Calculated properties

According to r2SCAN+rVV10, a top Sn atom (originally bonded to 5 O) carrying 3 dmae (the surface has 3 H on its O atoms; dmae = 2-dimethylaminoethoxide) on clean rutile SnO$_{2}$(110) surface (1.29 nm² cell) (remark: a state may be metastable; crowded by its periodic images; sensitive to the slab's thickness) has a q$_{Bader}$(Sn) of 2.51 e, a total Bader charge on the ligands of -1.61 e, a displacement of the Sn atom away from the surface of 2.48 Å, a d$_{min}$(Sn–surface) of 2.11 Å and a number of bonds still linking the Sn atom to the surface of 3.